Simulation summary

We ran GGA-PBEsol on a 2D slab of Zr₃PtSeS₇ (remark: doubtful: it includes the strain energy of another functional's geometry) and found that its alloy formation energy referenced to the corresponding Pt₄SeS₇ and Zr₄SeS₇ sheets is 70.06 meV atom⁻¹.